Calculated properties

Q: What does HISS give for Si_2O≡Si dangling bond near the Si(001)/HfO<sub>2</sub> interface (0.4 Å into the Si from interface 1, the upper (001) face of Si against HfO2, total charge -1, reaction: Si-H + H in a bond of the channel → bare Si + H2) (remark: one path at one site in one model; the bonds that change differ from those named; the same calculation in HSE06 missed its lab check)?
A: The energy of the initial state relative to the neutral dangling bond alone, H2 in the gas and an electron at the conduction edge of Si is -0.36 eV, the energy of the transition state relative to the neutral dangling bond alone, H2 in the gas and an electron at the conduction edge of Si is 0.95 eV and the energy of the final state relative to the neutral dangling bond alone, H2 in the gas and an electron at the conduction edge of Si is 0.29 eV.